First-principles data

r²SCAN predicts that Zn2SnGeAs4 [C2] has a lattice parameter along the a axis of 8.159 Å, a cell length b of 11.49 Å, a lattice parameter c of 5.770 Å, a ρ<sub>calc</sub> of 5.396 g/cm^3 and a mean nearest-neighbor separation of 2.473 Å.
MACE-MPA-0+D3(BJ) (machine-learned potential) predicts that ScAl<sub>6</sub>GaN<sub>8</sub> [P3m1] has an average volume per atom of 11 Å3/atom.